1. HfZrO4 (Pc), C on O's site next to Y on Zr's site, polar orthorhombic phase, Hf and Zr in alternate (001) planes, charge +2, spin 1/2, on the O site with 2 Hf and 2 Zr at a mean 2.19 Å, about C1 symmetry, nucleus: O with 1 C at 1.39 Å, 2 Zr at 2.19 to 2.36 Å and 1 Hf at 2.27 Å, 1.39 Å from the atom with the most spin: PBEsol on HSE06 geometries isotropic hyperfine parameter a for ¹⁷O -4.56 MHz, ¹⁷O anisotropic hfi parameter (A∥ − a)/2 -13.4 MHz, e²qQ/h for ¹⁷O -6.26 MHz, atomic spin population (Voronoi partitioning) 0.087 electrons
2. monoclinic HfO₂ (P2₁/c, monoclinic), Ti(Hf)-Nᵢ, charge 0, spin 1/2, about C1 symmetry, nucleus: O with 1 Ti at 2.04 Å and 2 Hf at 2.04 Å, 2.61 Å from the atom with the most spin: DD-PBE0 on HSE06 geometries (remark: this charge is never the stable one) isotropic hyperfine parameter a for ¹⁷O -7.29 MHz, ¹⁷O anisotropic hfi parameter (A∥ − a)/2 -3.95 MHz, atomic spin population (Voronoi partitioning) 0.022 electrons
3. monoclinic ZrO2 (P21/c), C on O's site next to Y on Zr's site, charge +2, spin 1/2, on the O site with 3 Zr at a mean 2.09 Å, about C1 symmetry, nucleus: O with 1 C at 1.37 Å, 1 Zr at 2.15 Å and 1 Y at 2.30 Å, 1.37 Å from the atom with the most spin: DD-PBE0 on HSE06 geometries isotropic hyperfine parameter a for ¹⁷O -12.0 MHz, ¹⁷O anisotropic hfi parameter (A∥ − a)/2 -21.0 MHz, e²qQ/h for ¹⁷O -7.48 MHz, atomic spin population (Voronoi partitioning) 0.121 electrons
4. θ-Al₂O₃, Hᵢ-Hᵢ, charge +1, spin 1/2, about C1 symmetry, nucleus: O with 3 Al at 1.77 to 1.87 Å, 2.19 Å from the atom with the most spin: DD-PBE0 on HSE06 geometries (remark: this charge is never the stable one) isotropic hyperfine parameter a for ¹⁷O -41.4 MHz, ¹⁷O anisotropic hfi parameter (A∥ − a)/2 -7.80 MHz, e²qQ/h for ¹⁷O 2.96 MHz, atomic spin population (Voronoi partitioning) 0.043 electrons